Simulation summary

Calculations on ordered Zr2.5Ti0.5Sn in I4/mmm, #139 with r2SCAN yield a formation energy of -0.4 eV/atom. With HSE06, we obtain for delta′-NbN in P63/mmc (+1.5% uniaxial strain along [1-100], other dimensions held) (remark: without LO-TO splitting) a highest zone-center phonon of 681 cm-1. With PET-OMat-S (machine-learned potential), we obtain for intermetallic In2PdNi in P4/mmm, #123 (+4.5% shear strain between [001] and [100]) a lowest optical phonon at the zone centre (negative if imaginary) of 49.23 cm⁻¹. Calculations on GaBN2 in Cm with LDA (remark: doubtful: it includes the strain energy of another functional's geometry) yield a formation energy of -1.0 eV/atom. Calculations on SnMoTe4 (tin molybdenum telluride) in Cm, #8 with rVV10 (remark: without LO-TO splitting) yield a highest zone-center phonon of 203 cm-1. Experiment gives MgGeO3 (ilmenite, R-3) a bulk modulus of 195 GPa (diamond-anvil powder XRD). Calculations on MgGeO3 in Pmma with PET-OMat-S+D3(BJ) (machine-learned potential) yield a bulk modulus of 66 GPa. With HSE06, we obtain for LaAuSO2 in P2_1, #4 (-2.4% biaxial strain in the (001) plane) a calculated band gap of 2.3 eV. With SevenNet-l3i5 (machine-learned potential), we obtain for ordered Cu2MgSi0.5Ge0.5S4 in Pm, #6 a volume of 19 Å³/atom.